Simulation summary

r²SCAN run on SrAu2InAl [P4/nmm, #129] finished: intensity reflection coefficient at 450 nm = 67 %, intensity reflection coefficient at 550 nm = 75 %, intensity reflection coefficient at 633 nm = 74 %, intensity reflection coefficient at 650 nm = 74 %
r²SCAN run on YNi2In5 [Immm, #71] finished: intensity reflection coefficient at 450 nm = 59 %, intensity reflection coefficient at 550 nm = 57 %, intensity reflection coefficient at 633 nm = 59 %, intensity reflection coefficient at 650 nm = 60 %
r²SCAN run on YPd15In4 [P4/mmm, #123] finished: intensity reflection coefficient at 450 nm = 56 %, intensity reflection coefficient at 550 nm = 64 %, intensity reflection coefficient at 633 nm = 64 %, intensity reflection coefficient at 650 nm = 63 %
r²SCAN run on TiFe4Sn [F-43m, #216] finished: intensity reflection coefficient at 450 nm = 54 %, intensity reflection coefficient at 550 nm = 54 %, intensity reflection coefficient at 633 nm = 57 %, intensity reflection coefficient at 650 nm = 59 %
r²SCAN run on Y2Cu3Sn6 [I4mm] finished: intensity reflection coefficient at 450 nm = 59 %, intensity reflection coefficient at 550 nm = 56 %, intensity reflection coefficient at 633 nm = 62 %, intensity reflection coefficient at 650 nm = 63 %
r²SCAN run on Mg8Ni [I4/mmm, #139] finished: intensity reflection coefficient at 450 nm = 82 %, intensity reflection coefficient at 550 nm = 82 %, intensity reflection coefficient at 633 nm = 81 %, intensity reflection coefficient at 650 nm = 81 %
r²SCAN run on KCeCu2P2 [P-3m1, #164] finished: intensity reflection coefficient at 450 nm = 34 %, intensity reflection coefficient at 550 nm = 37 %, intensity reflection coefficient at 633 nm = 40 %, intensity reflection coefficient at 650 nm = 40 %
r²SCAN run on Mg2Rh2Ga [P4/mbm, #127] finished: intensity reflection coefficient at 450 nm = 49 %, intensity reflection coefficient at 550 nm = 53 %, intensity reflection coefficient at 633 nm = 52 %, intensity reflection coefficient at 650 nm = 53 %
r²SCAN run on YPd2Zn2 [P21/m] finished: intensity reflection coefficient at 450 nm = 41 %, intensity reflection coefficient at 550 nm = 50 %, intensity reflection coefficient at 633 nm = 61 %, intensity reflection coefficient at 650 nm = 63 %
r²SCAN run on Sc2Pt2In [P4/mbm, #127] finished: intensity reflection coefficient at 450 nm = 48 %, intensity reflection coefficient at 550 nm = 56 %, intensity reflection coefficient at 633 nm = 63 %, intensity reflection coefficient at 650 nm = 64 %
r²SCAN run on WCoB [P2_1/m, #11] finished: intensity reflection coefficient at 450 nm = 56 %, intensity reflection coefficient at 550 nm = 58 %, intensity reflection coefficient at 633 nm = 59 %, intensity reflection coefficient at 650 nm = 60 %
r²SCAN run on YRhPdAu [Pmmm, #47] finished: intensity reflection coefficient at 450 nm = 55 %, intensity reflection coefficient at 550 nm = 52 %, intensity reflection coefficient at 633 nm = 51 %, intensity reflection coefficient at 650 nm = 50 %
r²SCAN run on Pt3Ag2 [I4/mmm] finished: intensity reflection coefficient at 450 nm = 61 %, intensity reflection coefficient at 550 nm = 69 %, intensity reflection coefficient at 633 nm = 70 %, intensity reflection coefficient at 650 nm = 71 %
r²SCAN run on Ca2Cu4InSn3 [P-4m2, #115] finished: intensity reflection coefficient at 450 nm = 43 %, intensity reflection coefficient at 550 nm = 53 %, intensity reflection coefficient at 633 nm = 60 %, intensity reflection coefficient at 650 nm = 59 %
r²SCAN run on MgZrPd6 [P4/mmm, #123] finished: intensity reflection coefficient at 450 nm = 65 %, intensity reflection coefficient at 550 nm = 62 %, intensity reflection coefficient at 633 nm = 57 %, intensity reflection coefficient at 650 nm = 56 %
r²SCAN run on RhPd3Si2 [Pmc2_1, #26] finished: intensity reflection coefficient at 450 nm = 47 %, intensity reflection coefficient at 550 nm = 50 %, intensity reflection coefficient at 633 nm = 51 %, intensity reflection coefficient at 650 nm = 52 %
r²SCAN run on Sr2Ag2Au4Al [I4/mmm, #139] finished: intensity reflection coefficient at 450 nm = 72 %, intensity reflection coefficient at 550 nm = 64 %, intensity reflection coefficient at 633 nm = 61 %, intensity reflection coefficient at 650 nm = 62 %
r²SCAN run on dichromium tritelluride [P-31c, #163] finished: intensity reflection coefficient at 450 nm = 36 %, intensity reflection coefficient at 550 nm = 37 %, intensity reflection coefficient at 633 nm = 37 %, intensity reflection coefficient at 650 nm = 36 %
r²SCAN run on Mn2CuSb3 [P-4m2, #115] finished: intensity reflection coefficient at 450 nm = 59 %, intensity reflection coefficient at 550 nm = 52 %, intensity reflection coefficient at 633 nm = 62 %, intensity reflection coefficient at 650 nm = 63 %
r²SCAN run on Ca2ZnIn [Fm-3m, #225] finished: intensity reflection coefficient at 450 nm = 61 %, intensity reflection coefficient at 550 nm = 50 %, intensity reflection coefficient at 633 nm = 54 %, intensity reflection coefficient at 650 nm = 55 %
r2SCAN+rVV10 run on Rb2ScSe3 [Cmcm] finished: intensity reflection coefficient at 450 nm = 13 %, intensity reflection coefficient at 550 nm = 27 %, intensity reflection coefficient at 633 nm = 36 %, intensity reflection coefficient at 650 nm = 37 %
r²SCAN run on Ca3Au2Pb3 [P-62m, #189] finished: intensity reflection coefficient at 450 nm = 52 %, intensity reflection coefficient at 550 nm = 65 %, intensity reflection coefficient at 633 nm = 76 %, intensity reflection coefficient at 650 nm = 76 %
r²SCAN run on PdAuZnAl [F-43m, #216] finished: intensity reflection coefficient at 450 nm = 41 %, intensity reflection coefficient at 550 nm = 49 %, intensity reflection coefficient at 633 nm = 92 %, intensity reflection coefficient at 650 nm = 93 %
r²SCAN run on Ni6Ge2P [P-62m, #189] finished: intensity reflection coefficient at 450 nm = 51 %, intensity reflection coefficient at 550 nm = 57 %, intensity reflection coefficient at 633 nm = 60 %, intensity reflection coefficient at 650 nm = 61 %
r²SCAN run on La2Ni9Al16 [Immm, #71] finished: intensity reflection coefficient at 450 nm = 51 %, intensity reflection coefficient at 550 nm = 50 %, intensity reflection coefficient at 633 nm = 51 %, intensity reflection coefficient at 650 nm = 51 %
r2SCAN+rVV10 run on MgBi2 [Cmcm, #63] finished: intensity reflection coefficient at 450 nm = 59 %, intensity reflection coefficient at 550 nm = 58 %, intensity reflection coefficient at 633 nm = 63 %, intensity reflection coefficient at 650 nm = 64 %
r²SCAN run on Zr2TcIr [Fm-3m, #225] finished: intensity reflection coefficient at 450 nm = 52 %, intensity reflection coefficient at 550 nm = 53 %, intensity reflection coefficient at 633 nm = 56 %, intensity reflection coefficient at 650 nm = 56 %
r²SCAN run on BaZn4Sn12 [Im-3] finished: intensity reflection coefficient at 450 nm = 70 %, intensity reflection coefficient at 550 nm = 68 %, intensity reflection coefficient at 633 nm = 68 %, intensity reflection coefficient at 650 nm = 68 %
r²SCAN run on MgOs3B4 [Cmcm, #63] finished: intensity reflection coefficient at 450 nm = 44 %, intensity reflection coefficient at 550 nm = 41 %, intensity reflection coefficient at 633 nm = 40 %, intensity reflection coefficient at 650 nm = 41 %
r²SCAN run on Ca3Zn2In9 [Immm, #71] finished: intensity reflection coefficient at 450 nm = 71 %, intensity reflection coefficient at 550 nm = 68 %, intensity reflection coefficient at 633 nm = 66 %, intensity reflection coefficient at 650 nm = 66 %
r²SCAN run on Y3Mg3Cu2Ag [P-62m] finished: intensity reflection coefficient at 450 nm = 54 %, intensity reflection coefficient at 550 nm = 68 %, intensity reflection coefficient at 633 nm = 66 %, intensity reflection coefficient at 650 nm = 66 %
r²SCAN run on HfCoRhSn [F-43m, #216] finished: intensity reflection coefficient at 450 nm = 44 %, intensity reflection coefficient at 550 nm = 57 %, intensity reflection coefficient at 633 nm = 50 %, intensity reflection coefficient at 650 nm = 49 %